First-principles data

| compound | space group | method | result | experiment |
|---|---|---|---|---|
| TiReSi | P6̄2m, No. 189 | DFT (PBE) | ρ_calc 10.03 g/cm3; energy above the convex hull of competing phases -187 meV/atom; E_coh 6.62 eV per atom; DOS at E_F 0.23 per eV per atom | - |
| titanium(II) telluride | P4/nmm, No. 129 | DFT (r2SCAN) | ρ_calc 4.77 g/cm3; energy above the convex hull of competing phases 194 meV/atom; E_coh 4.10 eV per atom; DOS at E_F 0.25 per eV per atom | - |
| KSi2BO6 | P1 | DD-r2SCANH | computed band gap E_g 9.07 eV | - |
| Be5(BF4)2F8 | C2 | DFT (r2SCAN) | volume per atom 11.1 Å3/atom | - |
| elemental phosphorus | I4/mmm, No. 139 | optB86b-vdW | heat of formation 0.20 eV per atom | P (red): formation enthalpy -18 kJ/mol (298 K) |
| Zr2CS MAX phase | P63/mmc | DFT (r2SCAN) | bulk modulus B 173 GPa | bulk modulus 186 GPa (MAX phase) |
| MnFeO₃(OH) | Pm, No. 6 | r2SCAN+U | modulus of rigidity (G) 114 GPa; Young's modulus 283 GPa | - |
| LiSr2PdH5 | Pmmm | hybrid DFT (HSE06) | computed band gap E_g 0.00 eV | - |